First-principles data

oxygen vacancy near the a-SiO2/a-InGaZnO4 interface, 5.9 Å into the amorphous SiO2 from interface 2, total charge 0, reaction: Si-Si + HF → Si-F + H-Si by RPBE + transition-state theory with a kT/h prefactor (remark: one path at one site in one model; may include a change elsewhere in the stack; the reactants have a lower arrangement; not checked against measurements) => log10 of the zero-point-corrected forward rate per second (at 125 °C) -7.3, log10 of the zero-point-corrected forward rate per second (at 400 °C) 1.2
elementary step *SiI2N(C(CH3)(NCH(CH3)2))(CH(CH3)2) → *SiI2 + *iPr-amd on the Si termination of NiSi2(111), iPr-amd: N,N'-diisopropylacetamidinate by harmonic transition-state theory on RPBE//rev-vdW-DF2 (remark: a reactant or product has no intact minimum; further bonds break past the saddle) => log10 of the forward rate constant in s⁻¹ (200 °C) 5.6, log10 of the forward rate constant in s⁻¹ (300 °C) 7.0, log10 of the forward rate constant in s⁻¹ (400 °C) 7.9
amorphous In-Ga-Zn oxide (In:Ga:Zn = 1:3:2), Ga atom (bonded to 4 O; 2.97 Å from the defect) at interstitial H (charge -1; as H on metal; nearest metals Ga at 1.5 Å, Zn at 2.5 Å, In at 2.5 Å, Ga at 3.0 Å and Zn at 3.4 Å) by LAK on r2SCAN geometries (remark: such values missed their lab check; a learned potential made the glass; usually not the lowest form at this charge) => quadrupole coupling C_Q of ⁷¹Ga -19.1 MHz
the gas-phase reaction AlHBr2 → AlBr2 + H by PBE0-D3(BJ) (remark: not checked against measurements) => reaction enthalpy at 298 K 323.6 kJ/mol, reaction entropy at 298 K and 1 bar 116 J/(mol K)
substitutional Si on Al sites at the (101)[010] symmetric tilt grain boundary of θ-phase CuAl2, substituting for Al 1.6 Å from the boundary plane, one solute atom per 0.92 nm² by r2SCAN (remark: not checked against measurements; a lower structure of the clean boundary exists) => segregation energy from a substitutional site in bulk CuAl2 (negative if bound) 0.32 eV
gaseous ReH3⁺, cation of: rhenium trihydride by ωB97M-V//ωB97X-D3(BJ) => ground-state spin multiplicity 4
SiCl adsorbed on the Mo(321) surface by rev-vdW-DF2 (remark: some starts fell apart, so it may be short-lived) => net Bader charge on the adsorbate -0.47 e, work function change on adsorption (one adsorbate per 1.11 nm²) 0.33 eV, highest harmonic wavenumber of the adsorbate 497 cm-1
amorphous Ta4N5 with one Ta atom replaced by Cu, mean over sites by r2SCAN (remark: a learned potential made the glass) => Bader charge of Cu 0.43 e, Bader volume of Cu 12.5 Å³, magnetic moment of Cu 0.0 μB, distance from Cu to its nearest atom 1.97 Å
anatase TiO2 with 2 Nd for Ti and 1 O vacancy in 16 formula units, lowest arrangement found, stress-free, space group P1, the ideal anatase cell's axes a ≤ b, single domain at 0 K and fixed strain by LDA (remark: the same calculation in r2SCAN+rVV10 missed its lab check; a very soft mode makes the permittivity uncertain along one axis; functionals disagree over twofold along one direction; the cell is polar, so this may be a frozen ferroelectric's response) => mean static permittivity 59.8, static permittivity along a 31.8, static permittivity along b 125, static permittivity along c 22.2
the reaction cyclo[CH2CH2CHCHCH2CHCHCH]* + O* → cyclo[CCH2CH2CHCHCH2CHCH]* + OH* on Rh(211) by harmonic transition-state theory on r2SCAN+rVV10//rev-vdW-DF2 (remark: the same calculation in rev-vdW-DF2 missed its lab check on barriers; the slab's lower magnetic state isn't used) => log10 of the forward rate constant in s⁻¹ (200 °C, per site at unit coverages) 2.2, log10 of the forward rate constant in s⁻¹ (300 °C, per site at unit coverages) 4.1, log10 of the forward rate constant in s⁻¹ (400 °C, per site at unit coverages) 5.4, log10 of the backward rate constant in s⁻¹ (300 °C, per site at unit coverages) -0.3
bare W(110), reaction Zr(NMe2)4 → C8H23N4Zr* + H* (by C-H scission; Zr(NMe2)4 = tetrakis(dimethylamido)zirconium) at a full inhibitor layer of (dimethylamino)trimethylsilane (bound by SiMe3(NMe2) → SiC5H14N* + ½ H2; 2.0 per nm²), 1.48 nm² cell by r2SCAN+rVV10 (remark: an unconfirmed saddle; the inhibitors move aside, over an unknown barrier) => reacting C-H distance at the transition state 1.67 Å, reacting H-W distance at the transition state 2.25 Å, reacting C-W distance at the transition state 2.56 Å
amorphous In-Ga-Zn oxide (In:Ga:Zn = 5:1:6), O atom (bonded to 2 In, 1 Ga and 1 Zn; 3.31 Å from the defect) at an O vacancy (charge 0; the missing O was bonded to 1 In and 3 Zn; nearest metals In at 1.5 Å, Zn at 1.5 Å, Zn at 2.4 Å, Zn at 2.9 Å and In at 3.5 Å) by r2SCAN (remark: not checked against measurements; a learned potential made the glass; it may ionize in a larger cell; with the core hole its sign may differ) => initial-state O 1s binding-energy shift (relative to its element's mean in the defect-free film) 0.21 eV, initial-state O 1s binding-energy shift (relative to the same atom without the defect) 0.03 eV
gaseous SnMe(OH), name: hydroxo(methyl)tin by r2SCAN-D4//ωB97X-D3(BJ) (remark: not checked against measurements) => vertical ionization energy 8.31 eV, adiabatic ionization energy 8.07 eV, vertical electron affinity 0.57 eV, adiabatic electron affinity 0.71 eV, anion vertical detachment energy 0.77 eV
gas-phase reaction Co(SiH3)(CO)4 → Co(SiH3)(CO)3 + CO by ωB97M-V//PBE0-D3(BJ) (remark: this method missed its lab check) => bond dissociation enthalpy at 298 K 136.1 kJ/mol, Gibbs energy of reaction at 298 K and 1 bar 89 kJ/mol, Gibbs energy of reaction at 500 K and 1 bar 56 kJ/mol, Gibbs energy of reaction at 700 K and 1 bar 24 kJ/mol
F + Cr system (two neutral atoms in free space), lowest electronic state found, spin-unrestricted by scalar-relativistic Hartree-Fock (remark: unlike r2SCAN's) => net number of unpaired spins (0.2 Å apart) 3, net number of unpaired spins (0.35 Å apart) 3, net number of unpaired spins (0.4 Å apart) 3, net number of unpaired spins (0.45 Å apart) 3, net number of unpaired spins (0.7 Å apart) 3, net number of unpaired spins (0.8 Å apart) 3
aqueous conversion of [TiO(H3SiO4)(OH)2]⁻ (tetrahedral, singlet, ligand bound by 1 O, protonated at O ×3) to [Ti(H3SiO4)(OH)4(H2O)]⁻ (octahedral, singlet, ligand bound by 1 O, protonated at O ×3), balanced by liquid water; ligand, in any protonation state: silicate by r2SCAN-D4/SMD//B3LYP-D4 with no outer waters (remark: not checked against measurements) => standard Gibbs energy change at 25 °C 19.8 kJ/mol
one Cs atom on suspended graphene with a tetravacancy of one C and its three nearest neighbours, mono-H-terminated at all 6 rim atoms by HSE06+rVV10 on r2SCAN+rVV10 geometries (remark: not checked against measurements) => barrier to pass through the sheet from where it lands 3.24 eV
dissociative ionization of gas-phase AuCl(CO) by electron impact to give Au(CO)⁺ + Cl + 2e⁻ by CCSD(T)//ωB97X-D3(BJ) (remark: not checked against measurements) => thermochemical threshold energy at 0 K 12.14 eV
dried amorphous SiO2 with 1.4 × 10¹⁴ free OH/cm² and strained, exposed surface Si, tetrakis(dimethylamido)hafnium adsorbed on a full inhibitor layer of butanethiol (bound by BuSH → C4H9S* + H*; 0.7 per nm²), 1.45 nm² cell by HSE06-D3(BJ)//r2SCAN+rVV10 (remark: not checked against measurements; one patch of a glass that a learned potential made; the slab has a lower form) => molecular adsorption energy (negative if bound) -2.16 eV
Pca2₁ Hf0.75Zr0.25O2 with 12.5% La on cation sites, compensated by vacancies on 3.12% of O sites, stress-free, one quasi-random Hf21Zr7La4O62 cell, single domain, axis 1 the long one and 3 along the polarization as counted from fluorite by LDA (remark: not checked against measurements; functionals disagree widely) => piezoelectric constant d33,f of a clamped film (along c) -1.75 pm/V
a-In–Ga–Zn–O with cation ratio In:Ga:Zn = 4:2:3, O atom (bonded to 3 In and 1 Zn at 2.01 to 2.24 Å), defect-free, quenched sample 5 by r2SCAN with semicore states (remark: such values missed their lab check; a learned potential made the glass) => quadrupole coupling C_Q of ¹⁷O 1.96 MHz
P substituting for Sc at the Σ5 (210)[001] symmetric tilt grain boundary in L12 Al3Sc, 2.68 solute atoms per nm² by PBEsol + Landauer transport (remark: the same calculation in r2SCAN missed its lab check on pure metals' clean boundaries; may not be converged) => specific resistance added to the clean boundary's 0.39 fΩ m², specific resistance 1.87 fΩ m², mean electron reflection probability 52.0 %, Landauer conductance per area 0.2776 ×10¹⁵ S/m²
gaseous SiH(NiPr2), name: (diisopropylamido)hydridosilicon by ωB97X-D3(BJ) => zero-point energy 5.582 eV
a-InGaZnO4 obtained at a quenching rate of 3 K ps⁻¹, In atom (bonded to 5 O; 3.90 Å from the defect) at an O vacancy holding one H (charge -1; as H on metal; the missing O was bonded to 2 In, 1 Ga and 1 Zn; nearest metals In at 1.3 Å, In at 2.1 Å, Ga at 2.3 Å, Zn at 2.7 Å and Ga at 3.4 Å) by r2SCAN (remark: such values missed their lab check, which had only other elements; a learned potential made the glass; metals trap two of the electrons, and in HSE06 such forms are almost never as stable as charge +1) => quadrupole coupling C_Q of ¹¹⁵In -241 MHz, field-gradient asymmetry η 0.80